At the HSE06 level, the (100) facet of Zn₇Ir₃ (#12) (13.3 Å thick) shows a density of states within about 0.2 eV of the Fermi level of 0.235 states/eV per atom. According to r²SCAN, a molybdenum-for-tantalum substitution in TaO (#221) (substituted fraction x = 1/12) has a substitution energy of 1.14 eV. At the PBEsol level, a (100)-oriented film of Na₃H₂I (thickness ≈ 9 Å, indices referred to the ordered cell, Rb substituted for the outermost Na) shows an electron affinity of 0.73 eV. At the PBEsol level, Tl₂SeCl₂Br₄ (#87) shows a formation energy of -0.65 eV per atom. At the r²SCAN level, a manganese-for-cobalt substitution in Al₅CoSc (#123) (substituted fraction x = 1/4) shows a density of states within about 0.4 eV of the Fermi level of 0.371 states/eV per atom. At the BLYP level, InMgBa₄ (#123) shows a density of states within about 0.4 eV of the Fermi level of 0.912 states/eV per atom. According to PBEsol, Ga₂PdBa₂ (#12) has a volume of 28.2 Å³ per atom. At the r²SCAN level, the (11-20) surface of SrZn2F6 (P-31m) (10.6 Å film) shows a surface energy of 0.63 J/m². According to SG4, a platinum-for-gold substitution in Cu₃AuCa₂Ge₄ (#115) (substituted fraction x = 1/4) (remark: doubtful: it includes the strain energy of another functional's geometry) has a substitution energy of -0.78 eV. According to r²SCAN, a neutral Hg vacancy (site 1 of 3) in Hg4Se3Te (Pmn21) (32-atom cell) has a mean outward shift of the defect site's first shell of neighbours of -0.206 Å and a largest shift of a host atom of 0.378 Å. At the PET-MAD-S 1.6 (machine-learned potential) level, the (101) facet of Sr₄Ba₃ (#139) (4.7 Å thick) shows a surface energy of 0.38 J/m². At the PBEsol level, Cd5S4Se (I-4) shows an elastic constant C13 of 53.06 GPa, an elastic constant C33 of 72.15 GPa, an elastic constant C44 of 25.40 GPa, a Poisson's ratio (Hill average) of 0.368, a longitudinal speed of sound in a polycrystal of 4.040 km/s and a transverse speed of sound in a polycrystal of 1.845 km/s. At the PBEsol level, neutral nitrogen in an interstitial position in Cu₃Ni₈ (#12) (supercell of 33 atoms) shows a density of states within about 0.4 eV of the Fermi level of 1.338 states/eV per atom, a spin polarisation near the Fermi level of -38.18 %, a net spin moment of the cell of 8.812 μB and a largest spin moment on one atom of 0.587 μB. At the SOGGA level, NiY₂F₈ (#12) shows a largest spin moment on one atom of 1.693 μB. At the r²SCAN+D3(BJ) level, neutral copper in an interstitial position in BaGeOsO₆ (#149) (27-atom supercell, elemental reference states) (remark: doubtful) shows a formation energy of 0.39 eV. At the PBEsol level, NiSrBaF₆ (#156) shows a volume of 13.3 Å³ per atom.